Calculated properties

## a-InZnO (In:Zn = 1:1), O atom (bonded to 2 In and 2 Zn at 1.93 to 2.20 Å) (the lower in coupling of 2 such), sample 7, generated by quenching, no defect introduced
r2SCAN meta-GGA results
remark: such values missed their lab check; a learned potential made the glass
oxygen-17 quadrupolar coupling C_Q: 0.96 MHz
EFG asymmetry parameter η: 0.71

## Cl on O's site in amorphous In-Ga oxide (In:Ga = 1:2), at an O site originally bonded to Ga at 1.94 Å, Ga at 1.97 Å, In at 2.19 Å
HSE06 (relaxed in HSE06) results
remark: a learned potential made the glass; not checked against measurements; one site in one model
Fermi level, counted upwards from the conduction band minimum, at which the ion takes two electrons and parts into a neutral O vacancy and a distant ion (charge +1): 0.83 eV